DFT results

According to rev-vdW-DF2, SiCl₃/PtSi(011) (b < a < c setting, Si-terminated) with 10.1 Pt/nm² preadsorbed (1.58 nm² cell) (remark: this method missed its lab check on clean surfaces; an adsorbed state may be short-lived) has a formation energy (against HCl(g), SiH4(g) and H2(g)) of -4.54 eV and a change in adsorption energy from the clean surface (positive if weaker) of -1.05 eV.
At the HSE06 level, the hydrogen-lithium pair (Hᵢ–Li_Al) in AlN (charge 0, spin 1/2, about Cs symmetry, nucleus: N with 3 Al at 1.89 to 1.93 Å and 1 Li at 2.10 Å, with the most spin) shows an isotropic ¹⁴N hyperfine coupling a of 19.6 MHz, an axial ¹⁴N hyperfine coupling b (A∥ = a + 2b) of 35.2 MHz, a quadrupole coupling eQVzz/h of ¹⁴N of 5.63 MHz, a field-gradient asymmetry η of 0.05, a net spin on the atom (in its Voronoi cell) of 0.752 electrons and a net s spin on the atom (in its PAW sphere) of 0.017 electrons.
At the HSE06 level, a cobalt dopant on a boron site (Co_B) in zinc-blende BN (charge 0, spin 1, about Cs symmetry, nucleus: B with 4 N at 1.55 to 1.58 Å, 2.58 Å from the atom with the most spin, mean of 2 alike) (remark: in a test radical the isotropic part was over 25% off the all-electron value) shows a principal ¹¹B hyperfine value (smallest in size) of -0.55 MHz, a principal ¹¹B hyperfine value (middle in size) of -0.79 MHz, a principal ¹¹B hyperfine value (largest in size) of 3.20 MHz and a core-polarization part of the isotropic ¹¹B hyperfine coupling of 0.09 MHz.
According to r2SCAN, cubic SiC [F4̄3m] (in shear on (001) along [110], other stresses relaxed) has a volume change (at 21% shear strain) of 2.0 %, a volume change (at 24.5% shear strain) of 2.8 %, a volume change (at 28% shear strain) of 4.6 %, a volume change (at 28.5% shear strain) of 4.8 % and a volume change (at 28.9% shear strain) of 5.3 %.
According to PBEsol, Cu_Si at the coincidence interface of B20 CoSi(001) with O-terminated α-quartz SiO₂(0001) (one solute atom per 1.54 nm², matched at 8:7 surface cells, rotated by 0°, SiO2 strained by 2.9% and 1.8%) (remark: the same calculation in r2SCAN missed its lab check; an idealized interface, with no sites tried inside the SiO2; the partner has distorted; the host has moments that may be an artifact; the interface was relaxed in a higher electronic state; the conductor would break within itself first; the fracture surfaces are metastable; the bare oxygen-rich face may have a lower form) has a Rice-Wang change in the work of separation per solute atom (negative if embrittling) (solute on the CoSi fracture surface) of -0.67 eV.
According to r2SCAN, a Zn atom (bonded to 4 O; 3.10 Å from the defect) at interstitial H (charge -1; as a hydroxyl; nearest metals Zn at 2.5 Å, Zn at 2.6 Å, In at 2.8 Å, Ga at 2.9 Å and Zn at 3.1 Å) in reduced-density amorphous InGaZnO₄ (ρ = 5.24 g cm⁻³) (remark: not checked against measurements; a learned potential made the glass; the structure isn't a minimum in HSE06; metals trap two of the electrons, and in HSE06 such forms are almost never as stable as charge +1; without the cell's charged background, about 0.2 eV higher per unit of positive charge; with the core hole its sign may differ) has an initial-state Zn 1s binding-energy shift (relative to its element's mean in the defect-free film) of -0.31 eV and an initial-state Zn 1s binding-energy shift (relative to the same atom without the defect) of -0.36 eV.
According to HSE06, the hydrogen-carbon pair (Hᵢ–C_O) in monoclinic Ga₂O₃ (on the O site with 3 Ga neighbours at a mean 1.91 Å, net spin 0 μB at charge +1 and 1 μB at charge 0, in a metastable form at charge +1) (remark: a lower electronic state was found; one charge is never the lowest (negative U); one vibration describes it poorly; the host also self-traps holes; from an extrapolated curve; such barriers missed their lab check, and real ones can be far lower) has a Marcus capture barrier (hole capture at charge 0) of 0.01 eV.
According to r²SCAN on HSE06 geometries, the hydrogen-aluminum pair (Hᵢ–Al_Hf) in ZrHfO₄ [Pc] (polar orthorhombic phase, Hf and Zr in alternate (001) planes, charge -1, spin 1/2, about C1 symmetry, nucleus: O with 2 Hf at 2.13 to 2.26 Å and 2 Zr at 2.15 to 2.21 Å, 2.21 Å from the atom with the most spin) (remark: this charge is never the stable one) has a net spin on the atom (in its Voronoi cell) of 0.061 electrons.